## yttrium magnesium carbide (Y$_2$MgC) (#194)
r²SCAN results
ħω_p (intraband, unscreened): 1.77 eV
lowest unscreened intraband plasma energy over electric-field directions: 1.34 eV
lowest-energy plasmon: 12.30 eV
solar absorptivity of the opaque material: 48 %
light transmittance τ$_v$ of a 10 nm layer: 41 %
width of the hyperbolic region: 0.00 eV

## CaMgAu2Al (I-4m2)
r²SCAN results
g(E$_F$): 0.49 per eV per atom

## ZrCrSi (P4/nmm)
r²SCAN results
reflectivity at 450 nm: 43 %
reflectivity at 550 nm: 52 %
reflectivity at 633 nm: 52 %
reflectivity at 650 nm: 52 %

## barium iron iridium oxide (Ba$_4$FeIr$_2$O$_{10}$) (#36)
HSE06 results
theoretical bandgap: 0.58 eV

## rubidium gallium plutonium oxide (Rb$_2$GaPu$_3$O$_{12}$) (#12)
r2SCAN+U results
cell volume per atom: 16.9 Å³ per atom

## pentaborane(9) (B$_5$H$_9$) (#107)
r2SCAN+rVV10 results
E$_{form}$: -0.04 eV/atom

## yttrium copper sulfide (Y$_4$CuS$_2$) (#63)
r²SCAN results
g(E$_F$): 0.47 per eV per atom

## ytterbium iron germanide (YbFe$_6$Ge$_6$) (#191)
r²SCAN results
unscreened plasma frequency: 1.63 eV
Fermi velocity v$_F$ (rms): 2.41 ×10⁵ m/s
ρ·λ: 46.0 ×10⁻¹⁶ Ω m²
lowest Drude plasma frequency: 1.52 eV
Drude plasma energy (maximum over directions): 1.68 eV
best-axis ρλ: 45.0 ×10⁻¹⁶ Ω m²